1. Ca2AuO2Br [R-3m], -3% biaxial strain in the (0001) plane: vdW-DF3-opt2 ΔE vs. the undeformed cell 14.59 meV atom⁻¹, avg. in-plane stress (+ = tension) -4.020 GPa
2. Cr2MoVN4 [P3m1], +2.4% biaxial strain in the (0001) plane: MACE-MPA-0 (machine-learned potential) ΔE vs. the undeformed cell 15.97 meV atom⁻¹, avg. in-plane stress (+ = tension) 11.34 GPa
3. K4H2ClBr [P2/m], +1.5% biaxial strain in the (001) plane: PET-OMat-S (machine-learned potential) ΔE vs. the undeformed cell 1.008 meV atom⁻¹, avg. in-plane stress (+ = tension) 0.353 GPa
4. Mg2GeO4 [Fd-3m], -1.5% uniaxial strain along [001]: r2SCAN ΔE vs. the undeformed cell 1.614 meV atom⁻¹, uniaxial stress σ (positive in tension) -3.421 GPa
5. SrCa5O6 [C2/m], -1.5% biaxial strain in the (001) plane: SevenNet-0 (machine-learned potential) ΔE vs. the undeformed cell 4.347 meV atom⁻¹, avg. in-plane stress (+ = tension) -3.202 GPa
6. MgGeN2 [P3m1], -3% uniaxial strain along [0001]: PBEsol ΔE vs. the undeformed cell 8.641 meV atom⁻¹, uniaxial stress σ (positive in tension) -7.395 GPa
7. VPd2 [Immm], -2.4% [001] uniaxial strain, lateral dimensions fixed: PET-MAD-S 1.6 (machine-learned potential) ΔE vs. the undeformed cell 7.207 meV atom⁻¹, uniaxial stress σ (positive in tension) -7.332 GPa
8. AlB3N4 [P-4m2], under uniaxial strain of +3% in the [110] direction: PBEsol ΔE vs. the undeformed cell 8.626 meV atom⁻¹, uniaxial stress σ (positive in tension) 14.25 GPa
9. potassium phosphide [P63/mmc], +3.6% biaxial strain parallel to (0001): r2SCAN ΔE vs. the undeformed cell 10.34 meV atom⁻¹, avg. in-plane stress (+ = tension) 1.250 GPa
10. Ag8SF6 [R-3], +1% biaxial strain parallel to (10-10): PET-MAD-S 1.6 (machine-learned potential) ΔE vs. the undeformed cell 0.157 meV atom⁻¹, avg. in-plane stress (+ = tension) 0.190 GPa
11. rhombohedral aluminum carbide, -0.75% biaxial strain parallel to (11-20): PET-OMAD-S (machine-learned potential) ΔE vs. the undeformed cell 1.390 meV atom⁻¹, avg. in-plane stress (+ = tension) -2.567 GPa
12. 8H-zinc sulfide, -1.2% biaxial strain parallel to (10-10): PBEsol ΔE vs. the undeformed cell 2.413 meV atom⁻¹, avg. in-plane stress (+ = tension) -1.684 GPa
13. Sb2SSeTe [P21/m], +2% biaxial strain parallel to (010): rVV10 ΔE vs. the undeformed cell 3.705 meV atom⁻¹, avg. in-plane stress (+ = tension) 0.899 GPa
14. Ca3CdO4 [Pmmm], -1.5% biaxial strain parallel to (001): PET-OMAD-S+D3(BJ) (machine-learned potential) ΔE vs. the undeformed cell 4.580 meV atom⁻¹, avg. in-plane stress (+ = tension) -3.812 GPa
15. Rb2NaInI4 [P2/m], +1.5% biaxial strain in the (100) plane, other dimensions held: PET-OMAD-S+D3(BJ) (machine-learned potential) ΔE vs. the undeformed cell 2.078 meV atom⁻¹, avg. in-plane stress (+ = tension) 0.533 GPa
16. Ga3TeSe2 [Cm], -0.5% biaxial strain in the (001) plane: rVV10 ΔE vs. the undeformed cell 0.278 meV atom⁻¹, avg. in-plane stress (+ = tension) -0.325 GPa
17. In3Ga2P2Sb3 [R3m], under uniaxial strain of +0.5% in the [0001] direction: r2SCAN ΔE vs. the undeformed cell 0.224 meV atom⁻¹, uniaxial stress σ (positive in tension) 0.492 GPa
18. YScGaN3 [P3m1], under uniaxial strain of +0.5% in the [1-100] direction: r2SCAN ΔE vs. the undeformed cell 0.185 meV atom⁻¹, uniaxial stress σ (positive in tension) 0.764 GPa
19. Al5N2P2Sb [R3m], under uniaxial strain of +2.25% in the [11-20] direction: PBEsol (remark: doubtful) ΔE vs. the undeformed cell 3.163 meV atom⁻¹
20. B4P2AsSb [P-4m2], -4.5% [001] uniaxial strain, lateral dimensions fixed: GFN1-xTB (tight binding) ΔE vs. the undeformed cell 23.37 meV atom⁻¹, uniaxial stress σ (positive in tension) -12.78 GPa
21. Mo4W5 [P-3m1], shear strain of +4.5% between the [1-100] and [0001] directions: optB88-vdW (remark: doubtful) ΔE vs. the undeformed cell 14.92 meV atom⁻¹
22. aluminum arsenide [P42/mnm], under uniaxial strain of -3.6% in the [110] direction: PBEsol ΔE vs. the undeformed cell 6.421 meV atom⁻¹, uniaxial stress σ (positive in tension) -2.292 GPa
23. Zn3Se2Te [Imm2], +3% biaxial strain in (001), no Poisson relaxation: PBEsol ΔE vs. the undeformed cell 16.44 meV atom⁻¹, avg. in-plane stress (+ = tension) 3.412 GPa
24. Al2PAs [P-4m2], -2.4% uniaxial strain along [001]: GFN1-xTB (tight binding) ΔE vs. the undeformed cell 2.217 meV atom⁻¹, uniaxial stress σ (positive in tension) -1.335 GPa
25. SiSn [Imm2], -1.5% uniaxial strain along [001]: PBEsol ΔE vs. the undeformed cell 1.414 meV atom⁻¹, uniaxial stress σ (positive in tension) -0.982 GPa
26. MgBi2O6 [P42/mnm], -0.5% biaxial strain parallel to (001): PET-OMat-S (machine-learned potential) ΔE vs. the undeformed cell 0.381 meV atom⁻¹, avg. in-plane stress (+ = tension) -0.922 GPa
27. ZnHgS2 [Pmn21], +1.5% biaxial strain in (001), no Poisson relaxation: PET-OMAD-S (machine-learned potential) ΔE vs. the undeformed cell 4.751 meV atom⁻¹, avg. in-plane stress (+ = tension) 2.119 GPa
28. YNbSe4 [C2/c], -2% biaxial strain in the (010) plane: HSE06 ΔE vs. the undeformed cell 8.220 meV atom⁻¹, avg. in-plane stress (+ = tension) -2.705 GPa
29. Sr2Mn2OTe2F2 [I4/mmm], under uniaxial strain of -0.5% in the [110] direction: CHGNet 0.3.0 (machine-learned potential) ΔE vs. the undeformed cell 0.099 meV atom⁻¹, uniaxial stress σ (positive in tension) -0.268 GPa
30. GaAl3BAs5 [R3m], +1.5% biaxial strain parallel to (0001): PBEsol ΔE vs. the undeformed cell 4.631 meV atom⁻¹, avg. in-plane stress (+ = tension) 2.305 GPa
31. HfTiSi2O8 [C222], under uniaxial strain of -0.75% in the [010] direction: r2SCAN+D3(BJ)-ATM ΔE vs. the undeformed cell 0.419 meV atom⁻¹, uniaxial stress σ (positive in tension) -1.689 GPa
32. cubic boron arsenide, under uniaxial strain of +1.5% in the [001] direction: PBEsol+D3 ΔE vs. the undeformed cell 2.285 meV atom⁻¹, uniaxial stress σ (positive in tension) 3.531 GPa